Calculated properties

Task: estimate the r2SCAN with HSE06 band edges result for a missing zinc atom (VZn) in Zn3BeSe4 (P-43m) (remark: further charges may be stable).
Answer: ZPL position for electron capture by a center of charge -1 1.86 eV, E_rel (e⁻ capture at q = -1) 0.37 eV, mean phonon energy of the q → q − 1 electron-capture transition with q = -1 32 meV, lower-bound estimate of the Huang–Rhys parameter S for electron trapping in charge state -1 11.5, classical electron capture barrier ΔE_b (initial charge -1) 1.49 eV and luminescence band maximum for radiative capture of an electron by the defect with charge -1 1.49 eV

Q: What does r2SCAN meta-GGA give for the La3Fe2O10 (021) surface (C2/m) (O-terminated, with O, O and Fe beneath and, on the other side, O-terminated, with O beneath)?
A: The averaged surface energy E_surf is 0.56 J m⁻² and the mean tensile surface stress averaged over in-plane directions is 0.3 N/m.

Q: What does r2SCAN+rVV10 give for a dilute Ca impurity in orthorhombic palladium diselenide (remark: it replaces Pd; with a chemical potential of -0.94 eV for the replaced atom)?
A: The solution energy E_sol (elemental solute reference) is -3.19 eV.

Task: estimate the HSE06 hybrid DFT result for the BaSnSiSe4 (100) surface (P2_1/m) (terminated by 2 Se, with Si beneath, from the bulk band edges).
Answer: ionization potential 5.68 eV

Task: estimate the r2SCAN with HSE06 band edges result for a zinc-on-copper antisite defect (ZnCu) in stannite-type CuZn2InSe4.
Answer: ε(+/0) − E_v 1.42 eV and donor ionization energy (+/0) 0.01 eV

Task: estimate the HSE06 hybrid DFT result for the Ti2Pd2InBi (211) surface (I-42d) (TiIn-terminated, with Pd and TiIn beneath, from the bulk band edges).
Answer: conduction band minimum below the vacuum level 3.82 eV

Q: What does r2SCAN meta-GGA give for the YbMn4Al8 (100) surface (I4/mmm) (Al-terminated, with Al and 4 Mn beneath)?
A: The electron work function is 4.42 eV.

Task: estimate the r2SCAN+rVV10 result for a neutral Ba vacancy in BaSb3 (C2/m) (Ba-rich).
Answer: defect formation enthalpy ΔH_f 3.98 eV

As measured, Si (Fd-3m) has a defect level below the conduction band of 0.33 eV (for N, donor, off-center substitutional site) and a defect level below the conduction band of 0.045 eV (for N, donor, implanted nitrogen).
Q: What does r2SCAN with HSE06 band edges give for substitutional nitrogen (NSi) in lonsdaleite elemental silicon?
A: The ε(+/0) − E_v is 0.39 eV, the donor ionization energy (+/0) is 0.58 eV, the acceptor ionization energy (0/-) is 0.46 eV and the E_c − ε(0/-) is 0.51 eV.

Task: estimate the r2SCAN meta-GGA result for the LaRhSi3 (101) surface (I4mm) (terminated by a half-occupied layer of La, with Si beneath).
Answer: averaged surface energy E_surf 1.39 J m⁻² and mean tensile surface stress averaged over in-plane directions 1.9 N/m

Task: estimate the r2SCAN with HSE06 band edges result for N on O's site in MgSO4 (Cmcm) (site 8g at 0.23 0.46 0.25) (remark: further charges may be stable).
Answer: N_unpaired (q = 0) 1 and N_unpaired (q = -1) 0.00

Q: What does HSE06 hybrid DFT give for the (100) surface of Ca2B2O5 (P212121) (ending in CaO (out of Ca2BO4) over CaBO3 (out of Ca2BO4) and B, from the bulk band edges)?
A: The conduction band minimum below the vacuum level is -0.27 eV.

Task: estimate the r2SCAN with HSE06 band edges result for a chlorine atom occupying an oxygen lattice site (ClO) in GaNbO4 (gallium orthoniobate) (C2/m) (4i position, fractional coordinates 0.14, 0, 0.02) (remark: further charges may be stable).
Answer: ε(+/0) − E_v 4.01 eV and donor ionization energy (+/0) 1.11 eV

Task: estimate the r2SCAN+rVV10 with HSE06 band edges result for a missing oxygen atom (VO) in Cd(CH4N2S)2(SCN)2·2H2O (P-1) (remark: further charges may be stable).
Answer: ε(2+/0) − E_v 0.63 eV and E_c − ε(2+/0) 4.10 eV

Q: What does r2SCAN with HSE06 band edges give for interstitial Cu in rutile MgF2 (P42/mnm)?
A: The emission linewidth at 300 K for electron capture by the +2 charge state is 0.90 eV.

Task: estimate the r2SCAN with HSE06 band edges result for Ga vacancy in beta-Ga2O3 (C2/m) (site 4i at 0.09 0 0.29, in the growth that favours it most) (remark: further charges may be stable).
Answer: ΔE_f(q = -3) with the Fermi energy at the VBM 11.63 eV